AMSET (r2SCAN's bands fitted to HSE06's, with spin-orbit coupling) predicts that LiNbCl6 (R-3) (temperature: 900, bands: hse06, carriers: holes, doping: 19) has a share of polar phonons in the pure crystal's scattering of holes at 900 K of 96 %, a rate at which polar phonons scatter holes in the pure crystal at 900 K of 1341.6 per ps and a Seebeck coefficient with 10¹⁹ holes per cm³ at 900 K by AMSET of 619 μV/K.